Simulation summary

Formula; Space group; System; Method; Remark; Result
monoclinic HfO2; P21/c; Ti on Hf's site next to interstitial H, net spin 0 μB at charge +1 and 1 μB at charge 0, in a metastable form at charge +1; HSE06 + one-dimensional multiphonon theory; "other routes probably dominate; such values missed their lab check badly, and real capture can be far faster"; "electron capture cross-section σ_n at room temperature via direct multiphonon emission, defect charge q = +1 before capture 2.3e-17 cm²; electron capture cross-section σ_n at 150 K via direct multiphonon emission, defect charge q = +1 before capture 1.3e-17 cm²; electron capture cross-section σ_n at 450 K via direct multiphonon emission, defect charge q = +1 before capture 6.4e-17 cm²; electron capture coefficient C_n at room temperature by direct multiphonon capture, initial charge state +1 2.1e-10 cm³/s; apparent activation energy for thermally activated electron capture, from σ_n(T) near 300 K, capture at charge +1 0.05 eV"
monoclinic IGZO; #10; Mg_{Zn}–Li_{Zn} center, Ga and Zn ordered in rows, charge +1, spin 1, about Cs symmetry, nucleus: O with 1 Li at 1.92 Å and 3 In at 2.14 to 2.15 Å, 2.84 Å from the atom with the most spin; hybrid DFT (HSE06); -; "¹⁷O principal hyperfine coupling constant (smallest in magnitude) 0.45 MHz; ¹⁷O HFC principal value A_ii (second largest in magnitude) -6.95 MHz; ¹⁷O A-tensor eigenvalue of largest magnitude -10.9 MHz; core-polarization contribution to the ¹⁷O isotropic hyperfine coupling constant 5.10 MHz"
GaAs; F-43m; C on Ga's site at the As core of the Frank partial of vacancy type, Burgers vector 1/3⟨111⟩, line along ⟨110⟩, fault plane (111), lowest core structure found, one defect per 16.0 Å of line; DFT (r2SCAN); not checked against measurements; "charge transition level ε(+1/0) at the dislocation core, relative to the bulk VBM 0.24 eV; charge transition level ε(0/-1) at the dislocation core, relative to the bulk VBM 0.79 eV; ε(+1/0) − E_VBM in the bulk 0.85 eV"
Zn₂SnO₄ (P₄₁₂₂) with 3.12% of the O sites occupied by H (1.5×10²¹ cm⁻³); -; periodic array of neutral dopants, site beside 3 Zn and 1 Sn, at the undoped r2SCAN lattice, site symmetry 1, no spin-orbit coupling; DFT (r2SCAN); not checked against measurements; "rigid-band E_F − E_CBM of the pure host at equal electron concentration 1.380 eV; Fermi-level DOS of the undoped crystal in the rigid-band approximation (RBA) at the same electron density n 2.2e+21 per eV per cm³"
a-InGaZnO (In:Ga:Zn = 3:2:1); -; "O atom (bonded to 2 Ga and 1 Zn; 3.28 Å from the defect) at an O vacancy holding one H (charge -1; as H on metal; the missing O was bonded to 1 In, 2 Ga and 1 Zn; nearest metals Ga at 1.8 Å, In at 1.9 Å, Ga at 2.3 Å, Zn at 2.3 Å and Ga at 3.5 Å)"; DFT (r2SCAN); "such values missed their lab check; a learned potential made the glass; metals trap two of the electrons, and in HSE06 such forms are almost never as stable as charge +1"; "C_Q(¹⁷O) 3.53 MHz; EFG asymmetry parameter η 0.54"
SiH₃N(CH₃)₂* → N(CH₃)₂* + SiH₃* on Cl-precovered, Si-terminated NiSi₂(111) (8.7 Cl/nm²); -; 1.15 nm² cell; rev-vdW-DF2; "this method missed its lab check on clean surfaces' barriers; the surface itself rearranges; it binds differently on the clean surface; the clean surface's value is doubtful"; transition-state destabilization relative to the clean surface, both energies referenced to the gas (positive = less stable) 3.18 eV
aluminum nitride; -; Zn_{Al}–O_{N} center, charge +1, spin 1/2, about Cs symmetry, nucleus: Al with 4 N at 1.87 to 1.91 Å, 1.91 Å from the atom with the most spin; hybrid DFT (HSE06); the isotropic part lacks core polarization; "principal ²⁷Al hyperfine coupling of smallest magnitude -19.2 MHz; principal ²⁷Al hyperfine coupling of second-largest magnitude -23.1 MHz; largest-magnitude principal value of the ²⁷Al hyperfine tensor -23.9 MHz"
rearranged hydroxyl-terminated (OH) hexagonal La₂O₃(0001) slab after HCl adsorption at 6.7 molecules nm⁻²; -; 1.20 nm² cell; r2SCAN+rVV10; "a rebuilt layer, which a real surface needn't reach; from a provisional projection"; ICOHP on the modified surface averaged over the intact backbonds to La neighbors of a raised surface O bearing 1 added H -3.04 eV
alpha-quartz silica; #154; Oᵢ–S_{O} center, charge -1, spin 1/2, about C1 symmetry, nucleus: O with 2 Si at 1.59 to 1.77 Å, part of the defect, 2.4 Å from the atom with the most spin; r2SCAN on HSE06 geometries; "this charge is never the stable one; in a test radical the isotropic part was over 25% off the all-electron value"; "¹⁷O A_iso -48.3 MHz; anisotropic part b of the ¹⁷O hyperfine interaction (A∥ = a_iso + 2b) -33.9 MHz"
SiH₄* on TaSi₂(101̄2) (Si-terminated) with 17.7 Ta per nm² pre-adsorbed; -; 1.53 nm² cell; rev-vdW-DF2; "an adsorbed state may be short-lived; it may split as it lands; the layer has a lower arrangement that the search missed"; "d(Si_ads–Ta_surf), shortest 2.59 Å; d(H_ads–Ta_surf), shortest 1.90 Å; max. Si-H bond length (adsorbate) 1.76 Å"
shorted Hf₀.₅Zr₀.₅O₂-based FeCAP (Pca21 phase, (111) orientation) with Pt(111) electrodes; -; 6 cation planes thick, ordered alloy, fcc Pt strained to fit the film, abrupt single-domain model, polarization counted from cubic fluorite, with Ta in place of all the outermost cations and 1/2 O added for each outermost cation at its top interface, polarized away from the top interface, planes counted from the interface that the polarization points away from; r2SCAN+rVV10; "not checked against measurements; an electrode reconstructed"; "DOS at the Fermi level in cation layer 1 0.032 per eV per cation; DOS at the Fermi level in cation layer 2 0.0014 per eV per cation; DOS at the Fermi level in cation layer 3 7.3e-05 per eV per cation; DOS at the Fermi level in cation layer 4 0.00017 per eV per cation; DOS at the Fermi level in cation layer 5 0.0030 per eV per cation; DOS at the Fermi level in cation layer 6 0.045 per eV per cation"
zinc blende GeSi; -; Va_{Si}–Sb_{Si} center, an ordered alloy, net spin 1 μB at charge 0 and 2 μB at charge -1; HISS; "the same atoms are lower as another defect; the spin is unsure; such values missed their lab check"; "lattice relaxation energy in charge state 0, starting from the relaxed structure of charge state -1 0.14 eV; dimensionless Huang–Rhys coupling constant S for the defect relaxing in charge state 0 from its charge -1 geometry 13; effective harmonic phonon energy of the q = 0 potential energy curve in the 0/-1 configuration coordinate diagram 11 meV; lattice relaxation energy in charge state -1, starting from the relaxed structure of charge state 0 0.16 eV; dimensionless Huang–Rhys coupling constant S for the defect relaxing in charge state -1 from its charge 0 geometry 19; effective harmonic phonon energy of the q = -1 potential energy curve in the 0/-1 configuration coordinate diagram 9 meV"
[Ti(H₃SiO₄)(OH)₅]2- + H₄SiO₄ = [TiO(H₃SiO₄)₂(OH)₂]2- + 2 H₂O (aqueous); -; ligand, in any protonation state: silicate; r2SCAN-D4/SMD//B3LYP-D4 with no outer waters; not checked against measurements, and ωB97M-V/SMD's mean absolute error on binding constants is 9.3 log units; log K at 25 °C 7.8
cubic Al₃As₄In; #215; Pt_{In}, an ordered alloy; DD-RSH-CAM; a charge may not be stable; "highest stable charge state 2 e; lowest stable charge state -3 e"
hexagonal vanadium disilicide; #180; Bᵢ diffusion, in the fastest direction, along [001], under 1 bar each of B2H6 and H2, as if the solution stayed dilute and no compound formed; r2SCAN + harmonic transition-state theory; "not checked against measurements; reaching this path from the most stable site may cost more; beyond the dilute limit, so only a formal value"; log₁₀[Φ/(atoms m⁻¹ s⁻¹)] at 800 °C 10.6
Ir(CH₂CHCH₂)₃ adsorbed on the Ir(111) surface precovered with 3.7 × 10^14 NH/cm²; -; 1.61 nm² cell; optB88-vdW//rev-vdW-DF2; "the same calculation in rev-vdW-DF2 missed its lab check on clean surfaces; the layer rearranges into a lower form than its reference; the search may have missed a lower arrangement of the layer; it binds differently on the clean surface"; ΔΔE_ads vs. clean surface (positive = weaker binding) 0.59 eV
(001)-oriented polar orthorhombic HfO₂ (space group Pca2_1) between short-circuited (110)-oriented tungsten electrodes; -; 8 cation planes thick, bcc W strained to fit the film, abrupt single-domain model, polarization counted from cubic fluorite, with 1/2 O removed for each outermost cation at its top interface, polarized away from the top interface, at the interface that the polarization points away from; r2SCAN+rVV10; not checked against measurements; "interfacial separation (outermost film cations to first electrode plane) 2.71 Å; rumpling of the electrode's first atomic plane 0.27 Å; net Bader charge on the half of the electrode adjacent to the interface -0.34 e/nm²; average net charge on the film's outermost oxygen atoms from Bader analysis -1.26 e; max. height of film O above the film's terminating cation layer 1.30 Å"
gallium nitride; -; Nᵢ–Sc_{Ga} center, net spin 1 μB at charge 0 and 0 μB at charge -1; DFT (r2SCAN); such energies were too low in their lab check; "E_opt (vertical), electron photoionization to the conduction band from charge -1 1.42 eV; vertical emission energy for radiative hole capture at charge state -1 0.95 eV"
2H-molybdenum diselenide; -; Bi_{Mo}, with the pure elements as reservoirs; hybrid DFT (HSE06); "a hybrid suits this metal reservoir poorly; not checked against measurements"; "defect formation energy at the valence band maximum (q = +1) 5.32 eV; defect formation energy at the valence band maximum (q = 0) 5.33 eV; defect formation energy at the valence band maximum (q = -2) 7.00 eV"
amorphous Si3N4 with 4.3 F and 4.3 NH per nm²; -; etch step (*N)3SiF + CH3F(g) → (*N)2SiF2 + *N(CH3) (CH3F breaking the Si-N back bond), at the Si that starts bonded to F at 1.58, N at 1.73, N at 1.77 and N at 1.80 Å, whose 1.80 Å bond breaks, 1.16 nm² cell; r2SCAN+rVV10; "not checked against measurements; one patch of a glass that a learned potential made; one site of one small amorphous model; the surface is metastable, as it has a lower form"; adsorption energy E_ads before reaction (negative = exothermic) -0.40 eV
(Ga, P)-codoped t-Hf₀.₅Zr₀.₅O₂ (P42/nmc) with dopants on 6.25% and 6.25% of cation sites, respectively; -; stress-free, one quasi-random Hf14Zr14Ga2P2O64 cell; DFT-PBEsol; "the same calculation in r2SCAN+rVV10 missed its lab check; the tetragonal cell is distorted, and is tetragonal only on average"; "average low-frequency dielectric constant at constant strain 31.1; lowest principal low-frequency permittivity at constant strain, electronic plus ionic 20.9; middle principal static relative permittivity at fixed strain 32.6; highest principal static k value at fixed strain 39.8"
reaction Ti(N(CH3)2)3(Cp)* → Ti(N(CH3)2)3* + (Cp)* on Si-terminated C54-TiSi2(111) precovered with 8.8 Si per nm²; -; 1.82 nm² cell; rev-vdW-DF2; the search may have missed a lower arrangement of the layer; "breaking Ti-C bond distance at the TS 3.10 Å; magnitude of the TS imaginary frequency with the slab atoms held fixed 22 cm^-1; net Bader charge of the adsorbate at the transition state 0.01 e; zero-point energy correction to the forward activation energy -0.11 eV"
PtClF(CO)₂ + HF → PtF₂(CO)₂ + HCl (gas-phase protonolysis); -; -; transition-state theory with Eckart tunneling on PBE0-D3(BJ)//ωB97X-D3(BJ); the same calculation in ωB97M-V missed its lab check on rates; "log10 of the high-pressure-limit rate constant (cm³ molecule⁻¹ s⁻¹) at 100 °C -25.0; log10 of the high-pressure-limit rate constant (cm³ molecule⁻¹ s⁻¹) at 200 °C -22.6; log10 of the high-pressure-limit rate constant (cm³ molecule⁻¹ s⁻¹) at 300 °C -20.9; log10 of the high-pressure-limit rate constant (cm³ molecule⁻¹ s⁻¹) at 400 °C -19.7"
tetragonal Al₂AsSb; #115; Mnᵢ, an ordered alloy; DD-RSH-CAM; "a lower state may be missing; a further charge may be stable; this method missed its lab check"; "highest stable charge state 2 e; lowest stable charge state 0.00 e"